DFT results

- Ge₃SeTe₂ (Immm, orthorhombic): PBEsol (remark: without LO-TO splitting) highest phonon wavenumber at q = 0 (without LO–TO splitting) 144 cm⁻¹
- HgZn₂SeTe₂ (Imm2, orthorhombic): DD-RSH-CAM calculated minimum direct energy gap 1.490 eV